DFT results

## Y2SeS2 (C2/m)
WC results
remark: doubtful: it includes the strain energy of another functional's geometry
enthalpy of mixing ΔH_mix from the C2/m end members Y2Se3 and Y2S3: -2.746 meV/atom